DFT results

Within HSE, Fe_{Hf} in m-hafnium dioxide (charge -2, spin 2, about C1 symmetry, nucleus: O with 3 Hf at 2.09 to 2.15 Å, 2.45 Å from the atom with the most spin) is found to have an a_iso(¹⁷O) of -4.94 MHz, an A_dip(¹⁷O) (A∥ = A_iso + 2A_dip) of -1.36 MHz, an e²qQ/h for ¹⁷O of 1.52 MHz, a ηQ of 0.52, a ∫(ρ↑ − ρ↓) dV over the atom's Voronoi cell of 0.023 electrons and a s-projected spin magnetization within the atom's PAW sphere of 0.002 electrons.
Within PBEsol on HSE06 geometries, the Ga_{Si}–B_{Si} pair in quartz (silicon dioxide) (No. 154) (charge -1, spin 1/2, about C1 symmetry, nucleus: O with 1 B at 1.44 Å and 1 Si at 1.60 Å, 2.31 Å from the atom with the most spin) is found to have an a_iso(¹⁷O) of -1.30 MHz, an A_dip(¹⁷O) (A∥ = A_iso + 2A_dip) of -18.0 MHz, an e²qQ/h for ¹⁷O of -5.32 MHz and a ∫(ρ↑ − ρ↓) dV over the atom's Voronoi cell of 0.109 electrons.
Within r2SCAN on HSE06 geometries, the v_{Al}–C_{Al} pair in alpha-aluminium oxide (charge +3, spin 5/2, about C1 symmetry, nucleus: O with 3 Al at 1.86 to 1.94 Å, 4.12 Å from the atom with the most spin, mean of 2 alike) (remark: in a test radical the isotropic part was over 25% off the all-electron value) is found to have an a_iso(¹⁷O) of -17.3 MHz and an A_dip(¹⁷O) (A∥ = A_iso + 2A_dip) of -21.5 MHz.